Calculated properties

crystal, space group, system, functional, remark, result
Si2N2O, No. 36, "migration of the Al interstitial, path: the lowest for long-range travel along one line, charge +1", r2SCAN, not checked against measurements, "migration energy 0.72 eV; migration volume (positive if pressure raises the barrier) -0.2 Å³; dE_m/dε for in-plane biaxial strain, (001) plane (ε > 0 in tension) -50 meV/%; strain derivative of the migration barrier for uniaxial stress along [100] (tensile strain positive) 9 meV/%"
reaction RuF* → Ru* + F* on Ru(0001) precovered with 7.9 SiF per nm², -, slab area 1.02 × 10⁻¹⁴ cm² per cell, r²SCAN+rVV10//rev-vdW-DF2, this method puts whole depositions too far uphill; the layer rearranges into a lower form than its reference; the layer has a lower arrangement that the search missed; the search may have missed a lower arrangement of the layer, reaction energy with each species adsorbed separately 0.11 eV
"m-HfO2 (011) slab in vacuum (P21/c, 8 cation layers)", -, "-1.5% in-plane biaxial strain, unpassivated", HSE06 on r²SCAN+rVV10 geometries, this method missed its lab check; the k-mesh can miss a band edge, "IP (bulk VBM, average of both sides) 7.96 eV"
the gas-phase reaction HfCl4 + Si(OH)(OSiH3)3 → Hf(OH)Cl3 + SiCl(OSiH3)3, -, second reactant: a molecular model of a lone silanol; surface modeled: silica, ωB97M-V//ωB97X-D3(BJ), not checked against measurements, molar reaction enthalpy Δ_rH at T = 298 K 21.4 kJ mol⁻¹; Gibbs free energy change for the reaction at 100 °C and 1 bar 14.1 kJ mol⁻¹; Gibbs free energy change for the reaction at 200 °C and 1 bar 11.9 kJ mol⁻¹; Gibbs free energy change for the reaction at 300 °C and 1 bar 9.7 kJ mol⁻¹; Gibbs free energy change for the reaction at 400 °C and 1 bar 7.5 kJ mol⁻¹
Si, -, "C substitutional adjacent to an As substitutional, overall spin moment 0 μB when the defect charge is +1, 1 μB when it is 0", HSE06, the pair isn't bound at some charges; such values missed their lab check, "E_rel (q = +1, from the q = 0 geometry) 0.69 eV; Huang–Rhys factor in charge state +1, starting from the geometry of charge state 0 19; ħω_eff, charge state q = +1, along the +1/0 configuration coordinate 36 meV; ħω_eff, charge state q = 0, along the +1/0 configuration coordinate 20 meV"
HF adsorbed on Si-terminated C54-TiSi2(111), -, -, r²SCAN+rVV10//rev-vdW-DF2, the same calculation in rev-vdW-DF2 missed its lab check on binding energies, harmonic free energy of adsorption at 10 Pa and 200 °C 0.69 eV; harmonic free energy of adsorption at 10 Pa and 300 °C 0.88 eV; harmonic free energy of adsorption at 10 Pa and 400 °C 1.06 eV
gaseous C5F7 (SMILES F[C]1C(F)=C(F)C(F)(F)C1(F)F), -, -, ωB97M-V//ωB97X-D3(BJ), not checked against measurements, adiabatic ionization energy 8.58 eV
4-layer MoS2 with AbA BcB CaC AbA stacking, -, "stacking read from the bottom up, capitals denote anions, electrostatically doped in a symmetric double-gate geometry, carrier temperature 300 K, ions clamped", r²SCAN+rVV10, not checked against measurements, fraction of carriers in layer 1 from the bottom at a hole density of 3×10¹³ cm⁻² 0.13; fraction of carriers in layer 2 from the bottom at a hole density of 3×10¹³ cm⁻² 0.28; fraction of carriers in layer 3 from the bottom at a hole density of 3×10¹³ cm⁻² 0.36; fraction of carriers in layer 4 from the bottom at a hole density of 3×10¹³ cm⁻² 0.23; fraction of carriers in layer 1 from the bottom at a hole density of 1×10¹³ cm⁻² 0.07; fraction of carriers in layer 2 from the bottom at a hole density of 1×10¹³ cm⁻² 0.29
oxygen interstitial close to the amorphous HfO2/amorphous In3GaZn2O8 interface, -, "1.0 Å into the amorphous HfO2 from interface 1, bonded to 1 In + 2 O at charge +2, bonded to 1 Hf + 1 In + 1 Zn at charge -2", r2SCAN, one site in one model; the same calculation in HSE06 missed its lab check, effective U for charge state 0 0.61 eV; effective U for charge state -1 -0.35 eV
indium gallium zinc oxide InGaZnO4, No. 10, "F interstitial adjacent to a F-for-O substitution, Ga and Zn ordered in rows, charge 0, on the O site with 2 Ga at 1.89 to 1.90 Å and 2 Zn at 1.99 to 2.34 Å, atom: F with 2 Ga at 1.83 to 1.98 Å and 1 F at 2.24 Å, part of the defect", r²SCAN ΔSCF, "such values missed their lab check, which had only other elements", "F 1s core-level binding energy shift relative to substitutional F on the O site in charge state +1 -0.65 eV; initial-state component of the F 1s XPS chemical shift, referenced to fluorine substituting for oxygen in the +1 charge state -1.12 eV; core-hole screening contribution to the F 1s binding-energy shift with respect to substitutional F_O with charge +1 0.47 eV"
α-quartz SiO2, No. 154, "O vacancy adjacent to a Mg-for-Si substitution, charge -1, spin 1/2, about C1 symmetry, nucleus: Mg with 3 O at 1.82 to 1.85 Å, part of the defect, 3.22 Å from the atom with the most spin", HSE06, the isotropic part lacks core polarization, smallest-magnitude principal value of the ²⁵Mg hyperfine tensor -1.99 MHz; magnesium-25 hyperfine interaction along the principal axis of second-strongest coupling -1.99 MHz; principal value of A(²⁵Mg) with the greatest magnitude -4.36 MHz
3C-SiC, F-43m, "Al on C's site, in the growth that favours it most, with chemical potentials relative to the elements of 0 eV for Al and -0.59 eV for C", r²SCAN with HSE06 band edges, not checked against measurements, defect formation energy of the +2 charge state for E_F at the valence band edge 4.75 eV; defect formation energy of the +1 charge state for E_F at the valence band edge 5.78 eV; defect formation energy of the 0 charge state for E_F at the valence band edge 7.26 eV; defect formation energy of the -1 charge state for E_F at the valence band edge 9.22 eV; defect formation energy at mid-gap 6.89 eV
a-In–Ga–Zn–O with cation ratio In:Ga:Zn = 2:1:1, -, "O atom (bonded to 1 In and 3 Zn at 2.01 to 2.13 Å), defect-free quenched configuration #1", r²SCAN with semicore states, such values missed their lab check; a learned potential made the glass, ¹⁷O NMR quadrupolar coupling parameter C_Q -3.30 MHz
aluminum-doped tetragonal ZrO2 (space group P42/nmc) with Al on 6.25% of its cation sites and compensating vacancies on 1.56% of its O sites, -, "-2% biaxial strain relative to the polar phase's (001) plane, lowest-energy orientation for this phase, one Zr30Al2O63 SQS cell", PBEsol, the same calculation in r2SCAN+rVV10 missed its lab check, "mean static relative permittivity at constant strain 36.3; static permittivity normal to the film at fixed strain, with its fourfold axis in the film's plane 45.9; smallest principal component of the clamped static dielectric tensor 20.9; intermediate principal static dielectric constant (strain-clamped) 42.0; largest principal static dielectric constant at fixed strain 46.1"
bare Cu(111) surface, -, "reaction [C4H8S]H* + RuO4 → [C4H8S]ORuO2(OH)* at a full inhibitor layer of butanethiol (bound by BuSH → C4H9S* + ½ H2; 6.1 per nm²), 1.48 nm² of surface per supercell", optB88-vdW//r²SCAN+rVV10, not checked against measurements; an unconfirmed saddle, apparent activation energy relative to the separated reactants 0.38 eV
Pt2Si, I4/mmm, Pt on Si's site, r²SCAN + dilute-defect thermodynamics, not checked against measurements, "effective formation energy at 300 °C in the stoichiometric crystal 2.87 eV; effective defect formation energy E_f,eff from the local Arrhenius slope of concentration at 300 °C, off-stoichiometric with 0.2 at.% excess Pt 1.12 eV; effective defect formation energy E_f,eff from the local Arrhenius slope of concentration at 300 °C, off-stoichiometric with 0.2 at.% excess Si 5.77 eV"
the gas-phase dissociative ionization e⁻ + SiOCl(OH) → SiCl(OH) + O⁺ + 2 e⁻, -, -, B2GP-PLYP-D3(BJ)//ωB97X-D3(BJ), not checked against measurements, thermochemical threshold at 0 K 19.18 eV
HI adsorbed on the Si-terminated NbSi2(10-12) surface, -, -, optB88-vdW//rev-vdW-DF2, the same calculation in rev-vdW-DF2 missed its lab check on binding energies, harmonic free energy of adsorption at 10 Pa and 200 °C 0.70 eV; harmonic free energy of adsorption at 10 Pa and 300 °C 0.92 eV; harmonic free energy of adsorption at 10 Pa and 400 °C 1.13 eV
free pair of neutral boron and thallium atoms, -, "lowest state found, referenced to the free atoms", scalar-relativistic r²SCAN, "not checked against measurements; lacks spin-orbit coupling, which matters here", potential energy of interaction with the atoms 0.8 Å apart 137.2 eV; potential energy of interaction with the atoms 0.9 Å apart 84.74 eV; potential energy of interaction with the atoms 1 Å apart 53.54 eV; potential energy of interaction with the atoms 1.1 Å apart 34.26 eV; potential energy of interaction with the atoms 1.2 Å apart 21.89 eV; potential energy of interaction with the atoms 1.3 Å apart 13.75 eV
acac transfer from adsorbed Al(acac)(CH3) to the Al/Ir-terminated IrAl(110) surface to leave adsorbed Al(CH3), -, acac: acetylacetonate, optB88-vdW//rev-vdW-DF2, the same calculation in rev-vdW-DF2 missed its lab check; the saddle has no imaginary mode on a rigid slab; the surface itself rearranges; DFT didn't follow the whole path, activation energy (E_a) relative to the adsorbed reactant state 1.22 eV
gas-phase dissociative ionization e⁻ + TaMeCl4 → TaMeCl3 + Cl⁺ + 2 e⁻, -, -, r²SCAN-D4//ωB97X-D3(BJ), not checked against measurements, thermochemical threshold at 0 K 17.00 eV
gas-phase reaction NH2F → NHF + H, -, -, a collision-limit estimate on PBE0-D3(BJ), not checked against measurements, upper-limit estimate of log10(k_∞ / s⁻¹) at T = 200 °C -23.3; upper-limit estimate of log10(k_∞ / s⁻¹) at T = 300 °C -16.3; upper-limit estimate of log10(k_∞ / s⁻¹) at T = 400 °C -11.3
CF3O + H⁺ + 2e⁻ channel in the electron ionization of gas-phase CF3OH, -, parent molecule: trifluoromethanol, r²SCAN-D4//ωB97X-D3(BJ), -, thermochemical threshold at 0 K 18.41 eV
lanthanum thallium carbide La3TlC, No. 221, geometry optimized at the r²SCAN level, HSE06 + Boltzmann transport with a constant mean free path, the same calculation in r2SCAN missed its lab check, effective carrier density derived from the magnitude of the averaged Hall coefficient at 295 K 0.870 ×10²² cm⁻³; carrier Hall mobility normalised to a mean free path of 1 nm at 295 K 1.45 cm²/Vs